Computed values

According to r²SCAN+U, GaTiF<sub>5</sub> (space group C2/c) has a conduction-band density-of-states effective mass of 17 m0, an electron effective density of states (Nc) at 300 K of 1.8e+21 cm^-3, an energy separation between the two lowest conduction bands of 0.05 eV, an effective mass of a hole (m*<sub>h</sub>) of 1.6 m0, a density-of-states mass m<sub>d</sub>* for holes of 2.3 m0 and a VB effective density of states at 300 K of 8.7e+19 cm^-3. According to r²SCAN+U, Ba<sub>2</sub>SrFe<sub>2</sub>O<sub>6</sub> (space group I4/mmm) has a conduction-band density-of-states effective mass of 1.3 m0, an electron effective density of states (Nc) at 300 K of 3.8e+19 cm^-3, an E(next same-spin CB) − E(lowest CB) of 0.29 eV, an effective mass of a hole (m*<sub>h</sub>) of 1.3 m0, a density-of-states mass m<sub>d</sub>* for holes of 6.2 m0 and a VB effective density of states at 300 K of 3.9e+20 cm^-3. According to r²SCAN+rVV10, CsSiHTeSe (space group Cm) has a conduction-band density-of-states effective mass of 1.2 m0, an electron effective density of states (Nc) at 300 K of 3.4e+19 cm^-3, an energy separation between the two lowest conduction bands of 2.11 eV, an effective mass of a hole (m*<sub>h</sub>) of 1.0 m0, a density-of-states mass m<sub>d</sub>* for holes of 2.4 m0 and a VB effective density of states at 300 K of 9.5e+19 cm^-3. According to r²SCAN+rVV10, W<sub>2</sub>MoSe<sub>2</sub>S<sub>4</sub> (space group P3m1) has a conduction-band density-of-states effective mass of 1.5 m0, an electron effective density of states (Nc) at 300 K of 4.6e+19 cm^-3, an energy separation between the two lowest conduction bands of 0.34 eV, an effective mass of a hole (m*<sub>h</sub>) of 0.87 m0, a density-of-states mass m<sub>d</sub>* for holes of 1.7 m0 and a VB effective density of states at 300 K of 5.5e+19 cm^-3. According to r²SCAN+U, Ca<sub>2</sub>ScMoO<sub>6</sub> (space group P2<sub>1</sub>/c) has a conduction-band density-of-states effective mass of 0.96 m0, an electron effective density of states (Nc) at 300 K of 2.4e+19 cm^-3, an E(next same-spin CB) − E(lowest CB) of 0.00 eV, a separation between E<sub>c</sub>↑ and E<sub>c</sub>↓ of 0.53 eV, an effective mass of a hole (m*<sub>h</sub>) of 2.7 m0 and a density-of-states mass m<sub>d</sub>* for holes of 2.0 m0. At the r²SCAN+U level, FeCr(PO<sub>4</sub>)<sub>2</sub> (space group P2<sub>1</sub>/m) shows a conduction-band density-of-states effective mass of 32 m0, an electron effective density of states (Nc) at 300 K of 4.6e+21 cm^-3, an E(next same-spin CB) − E(lowest CB) of 0.00 eV, an effective mass of a hole (m*<sub>h</sub>) of 14 m0, a density-of-states mass m<sub>d</sub>* for holes of 7.4 m0 and a VB effective density of states at 300 K of 5e+20 cm^-3. At the DFT-r2SCAN level, K<sub>2</sub>OsO<sub>3</sub> (space group P6<sub>3</sub>/m) shows a conduction-band density-of-states effective mass of 34 m0, an electron effective density of states (Nc) at 300 K of 5.1e+21 cm^-3, an E(next same-spin CB) − E(lowest CB) of 0.00 eV, a density-of-states mass m<sub>d</sub>* for holes of 42 m0, a VB effective density of states at 300 K of 6.8e+21 cm^-3 and a valence-band separation E<sub>v1</sub> − E<sub>v2</sub> within the VBM spin channel of 0.00 eV. In the lab, PbSe (Fm-3m) shows a hole mass of 0.34 m_e (weighted average). According to r²SCAN+rVV10, PbSe (space group Cm) has a conduction-band density-of-states effective mass of 0.60 m0, an electron effective density of states (Nc) at 300 K of 1.2e+19 cm^-3, an energy separation between the two lowest conduction bands of 0.48 eV, an effective mass of a hole (m*<sub>h</sub>) of 0.52 m0, a density-of-states mass m<sub>d</sub>* for holes of 2.4 m0 and a VB effective density of states at 300 K of 9.3e+19 cm^-3. At the r²SCAN+rVV10 level, NbBr<sub>2</sub>Cl<sub>2</sub> (space group Immm) shows a conduction-band density-of-states effective mass of 3.4 m0, an electron effective density of states (Nc) at 300 K of 1.6e+20 cm^-3, an energy separation between the two lowest conduction bands of 0.28 eV, an effective mass of a hole (m*<sub>h</sub>) of 25 m0, a density-of-states mass m<sub>d</sub>* for holes of 25 m0 and a VB effective density of states at 300 K of 3.2e+21 cm^-3. According to DFT-r2SCAN, ordered Ga<sub>0.5</sub>Al<sub>1.5</sub>O<sub>3</sub> (space group R-3) has a conduction-band density-of-states effective mass of 0.39 m0, an electron effective density of states (Nc) at 300 K of 6.2e+18 cm^-3, an energy separation between the two lowest conduction bands of 1.78 eV, an effective mass of a hole (m*<sub>h</sub>) of 3.2 m0, a density-of-states mass m<sub>d</sub>* for holes of 9.6 m0 and a VB effective density of states at 300 K of 7.5e+20 cm^-3. At the r²SCAN+rVV10 level, C<sub>8</sub>H<sub>9</sub>N<sub>3</sub>O (space group P-1) shows a conduction-band density-of-states effective mass of 4.5 m0, an electron effective density of states (Nc) at 300 K of 2.4e+20 cm^-3, an energy separation between the two lowest conduction bands of 0.26 eV, an effective mass of a hole (m*<sub>h</sub>) of 14 m0, a density-of-states mass m<sub>d</sub>* for holes of 13 m0 and a VB effective density of states at 300 K of 1.1e+21 cm^-3. Experiment gives CdGeAs2 (I-42d) a hole mass of 0.3 m_e (chalcopyrite, 300 K). At the r²SCAN+rVV10 level, chalcopyrite cadmium germanium arsenide (space group I-42d) shows a conduction-band density-of-states effective mass of 0.025 m0, an electron effective density of states (Nc) at 300 K of 1e+17 cm^-3, an energy separation between the two lowest conduction bands of 1.16 eV, an effective mass of a hole (m*<sub>h</sub>) of 0.18 m0, a density-of-states mass m<sub>d</sub>* for holes of 0.24 m0 and a VB effective density of states at 300 K of 2.9e+18 cm^-3.